Computed values

[LAK] La₂Mg₁₇ [#194], neutral lanthanum vacancy (V_La) (18-fold site), 38-site supercell: density of states within about 0.4 eV of the Fermi level = 0.402 states/eV per atom